r²SCAN run on Ba4Y3LuO10 [Cm], -1% biaxial strain in the (010) plane finished: lowest q = 0 optical phonon frequency ν_opt (minus sign if imaginary) = 66.73 1/cm, mean high-frequency relative permittivity = 3.737, directionally averaged long-wavelength refractive index = 1.933
PET-OMat-S (machine-learned potential) run on V3WSi2C2 [P3m1] finished: lowest q = 0 optical phonon frequency ν_opt (minus sign if imaginary) = 98.75 1/cm
GGA-PBEsol run on titanium diselenide [Pbcn] finished: lowest q = 0 optical phonon frequency ν_opt (minus sign if imaginary) = 62.82 1/cm
r²SCAN run on Hg2Mg4SeTe5 [P3m1], +0.8% uniaxial strain along [11-20] finished: lowest q = 0 optical phonon frequency ν_opt (minus sign if imaginary) = 15.85 1/cm
LDA run on MoSiGe [P3212], at 9 GPa finished: lowest q = 0 optical phonon frequency ν_opt (minus sign if imaginary) = 159.5 1/cm
rVV10 run on MoSe3 [Pnma] finished: lowest q = 0 optical phonon frequency ν_opt (minus sign if imaginary) = 29.52 1/cm
MACE-MPA-0+D3(BJ) (machine-learned potential) run on O1-NiO2 [P-3m1], +1.5% shear strain between [11-20] and [0001] (remark: doubtful: it relaxed to a cell whose proportions differ from the given one's by over 8%) finished: lowest q = 0 optical phonon frequency ν_opt (minus sign if imaginary) = 435.3 1/cm
r²SCAN run on CaNi2Cd [R-3m] finished: lowest q = 0 optical phonon frequency ν_opt (minus sign if imaginary) = 76.20 1/cm
HSE06 run on CsNaH2 [R3m] finished: lowest q = 0 optical phonon frequency ν_opt (minus sign if imaginary) = 32.36 1/cm
rVV10 run on Ca2PbBr6 [C2/m], -1.2% biaxial strain in the (001) plane finished: lowest q = 0 optical phonon frequency ν_opt (minus sign if imaginary) = 17.17 1/cm
r²SCAN+D3(BJ) run on Rb2SO2F4 [I4/mmm] finished: lowest q = 0 optical phonon frequency ν_opt (minus sign if imaginary) = 90.22 1/cm, mean high-frequency relative permittivity = 2.128, directionally averaged long-wavelength refractive index = 1.459, birefringence (ne − no) = 0.001
r²SCAN run on zinc silicon arsenide [R3m], -1% biaxial strain in the (11-20) plane finished: lowest q = 0 optical phonon frequency ν_opt (minus sign if imaginary) = 65.09 1/cm